Simulation summary

## amorphous In-Ga-O with In:Ga = 1:5, O atom (bonded to 1 In and 2 Ga; 3.04 Å from the defect) at interstitial H (charge +1; as a hydroxyl; nearest metals Ga at 2.5 Å, Ga at 2.6 Å, In at 2.8 Å, Ga at 2.8 Å and In at 2.9 Å)
LAK on r²SCAN geometries results
remark: such values missed their lab check; a learned potential made the glass
C_Q (e²qQ/h) of ¹⁷O: 4.18 MHz

## the reaction CH3CH(CH3)OH* → CH3CH(CH3)O* + H* on Ru(0001) precovered with 2.5 acac per nm², 1.59 nm² cell, acac: acetylacetonate
rev-vdW-DF2 results
remark: the barrier may be too high, as the path starts above the reactants' lowest state
O-H separation at the saddle point for the dissociating bond: 1.42 Å
magnitude of the imaginary vibrational wavenumber at the saddle point, slab kept rigid: 1135 cm-1
total net Bader charge of the adsorbed species in the TS geometry: -0.38 e
ΔZPE‡ (forward): -0.26 eV

## adsorbate-free rutile-type GeO$_{2}$(110), ordered monolayer of the phosphonic acid C4H11O3P (R-PO(OH)2 → RPO3H* + H*, R = butyl, H* on a surface anion), 4.2 molecules per nm², 3 per cell
rev-vdW-DF2 results
remark: this kind of calculation missed its lab check; sensitive to the slab's thickness; such changes were mostly too negative; not every molecule is bonded to the surface; protons moved, so the layer isn't quite the equation's product
work function change upon coating (vacuum level shift, no band bending): -2.65 eV

## bare Cu(111) surface, N atom (bonded to 2 C and Hf; N-C 1.45 to 1.46 Å, N-Hf 2.06 Å) of intact adsorbed Hf(NEtMe)4, coverage 0.67 per nm²
RPBE ΔSCF on r²SCAN+rVV10 geometries results
remark: not checked against measurements; the hole is probably overscreened in this small cell; a charge-transfer final state, so the main line may lie higher
core-level N 1s binding-energy shift (relative to N bonded to 2 C and Hf in gaseous Hf(NEtMe)4, after adding the adsorbate-free surface's work function): -0.13 eV